crystal & space group & system & functional & calculated smallest direct gap [eV] \\
\hline
BiSbSTe$_{2}$ & No. 6 & +1.5% (001) biaxial strain & GLLB-SC & 0.576 \\
InGaAlP$_{3}$ & No. 156 & using the InGaAlAs$_{3}$ cell parameters & rSCAN & 1.011 \\